First-principles data

Q: What does PBEsol ΔSCF on r²SCAN+rVV10 geometries give for a surface Mo atom (bonded to H and 10 Mo, and to C and Ga of the adsorbate; 0.2 Å above the adsorbate-free surface's top heavy atom) beside reacted GaEt3 (split into C4H10Ga (on Mo) and C2H5 (on Mo)) on adsorbate-free Mo(110) (adsorption density 0.89 nm⁻²) (remark: its lab check passed, but had no case like this; other products may be lower)?
A: The Mo 3d5/2 BE (vs. EF, one-point calibration to experiment) is 227.96 eV and the ΔBE(Mo 3d5/2) vs. the substrate peak is 0.06 eV.